First-principles data

According to r²SCAN + SOC, GaAlP2 [R3m, no. 160] has a Seebeck coefficient S (undoped, DOS scattering, 900 K) of -447 μV/K.
At the r²SCAN level, half-Heusler TbNiSb [F-43m, no. 216] shows an ε_∞ of 16.9, an ionic dielectric constant of 2.97, a refraction index of 4.12, a linear birefringence of 0.000, a sub-bandgap reflectance of 0.371 and an electronic contribution to the polarizability of 12.8 Å³ per formula unit.